We ran r²SCAN on Cd₂Tl₂Te₃ in Pnma, no. 62 and found that its volume per atom is 35.2 Å³ per atom.